Formula & Symmetry & Case & Method & Remark & Result \\
\hline
TaW2Mo(1 1 0) surface & F-43m & 11.2 Å thick layer & HSE06 hybrid DFT & doubtful & vacuum work function 4.77 eV \\
ZnMoO4 & P2/c & germanium substitutional on oxygen (Ge(O)) (2-fold site), 12.5% Ge doping & PBEsol+DMFT & - & largest local d moment surviving at long times in the paramagnet 1.802 μB; maximum short-time (τ = 0) d-shell moment 2.218 μB \\
Cs2PdH4 & I4/mmm & - & HISS & - & modulus of rigidity (Hill average) 5.30 GPa; Young's modulus E in the Hill approximation 13.94 GPa; C11 17.56 GPa; C12 9.11 GPa; C13 8.86 GPa; C33 24.77 GPa \\
Ga3Al2As4Sb & Cm & - & PET-OMAD-S (machine-learned potential) & - & frequency of the lowest Γ-point optical mode (negative values denote imaginary frequencies) 57.74 cm^-1 \\